Calculated properties

Compound; Space group; System; Functional; Remark; Result
BiGaO3(001); P21/c; slab thickness = 15.1 Å; HISS+SOC; -; theoretical smallest direct gap 4.423 eV
Li2YBiTe4; P2/m; neutral Te self-interstitial (Te_{i}), 32-atom cell, μi = μi(pure element); DFT-r2SCAN; -; defect formation energy 1.80 eV
TiVRhGa; F-43m; -; DFT (LDA); doubtful: it includes the strain energy of another functional's geometry; energy of formation -0.49 eV/atom
Mg4Bi3; I-43d; neutral Bi self-interstitial (Bi_{i}), 28-site supercell, μ_Bi at the Bi-rich limit; MACE-MPA-0 (machine-learned potential); -; defect formation energy 1.42 eV
delafossite CuInO2; R-3m; S at the O position (SO), site fraction 1/14; DFT (LDA); doubtful: it includes the strain energy of another functional's geometry; substitution energy 2.41 eV
PdNiZnIn(110); F-43m; slab thickness = 8.7 Å; GAM; -; density of states within about 0.2 eV of the Fermi level 0.568 states/eV per atom
In2Al2N3P; Pm; neutral N-on-P antisite (NP), 32-atom cell, μi = μi(pure element); DFT-HSE06; doubtful: it includes the strain energy of another functional's geometry; defect formation energy -1.81 eV
La2PdCu3Sn4; C222; Bi at the Sn position (BiSn) (site 2 of 3), site fraction 1/12; DFT-PBEsol; -; substitution energy 0.45 eV
W3Pd; Pm-3n; -; PET-OMat-S (machine-learned potential); -; "Poisson's ratio (Hill average) 0.409; longitudinal speed of sound in a polycrystal 4.362 km/s; transverse speed of sound in a polycrystal 1.708 km/s; elastic Debye temperature 229.1 K"
Ti6PdAu; Pm-3; neutral Pd vacancy defect (VPd), 32 atoms/cell; AM05; -; density of states within about 0.4 eV of the Fermi level 1.282 states/eV per atom
Mg2Ir5B2As; P4/mbm; F at the B position (FB), site fraction 1/12; DFT-HSE06; doubtful; substitution energy 1.71 eV
ZnInNO; Pca21; -; DFT-HSE06; -; theoretical band gap 1.35 eV